Simulation summary

Within DFT-PBEsol, Fe$_{5}$Co$_{2}$Pt$_{2}$Ni (P4/mmm) (+2% uniaxial strain along [110]) is found to have an electronic density of states near the Fermi level (within about 0.2 eV) of 0.825 states/eV per atom, a spin polarization near the Fermi level of -55.97 %, a maximum site-projected spin moment of 2.764 Bohr magnetons, an energy relative to the unstrained structure of 2.808 meV atom⁻¹ and an applied uniaxial stress (σ > 0 for tension) of 4.027 GPa. Within DFT-PBE, AuAsSn$_{2}$O$_{6}$ (Pmm2) is found to have a formation energy of -0.94 eV atom⁻¹. Within DFT (LDA), CoFe (C2/m) (remark: doubtful: it includes the strain energy of another functional's geometry) is found to have an energy relative to the ordered P21/m structure of -11.24 meV atom⁻¹. Within DFT-PBE, YGa$_{2}$BN$_{4}$ (P3m1) (on the lattice of ScGa2BN4) is found to have a theoretical smallest valence-to-conduction band gap at the same k-point of 2.172 eV.